DFT results

| Formula | Space group | System | Method | Shortest distance from O to its first shell of neighbours [Å] | Longest distance from O to its first shell of neighbours [Å] |
|---|---|---|---|---|---|
| sodium metaniobate | R3m, rhombohedral | +1.5% biaxial strain in the (0001) plane, other dimensions held | PBE | 1.891 | 2.166 |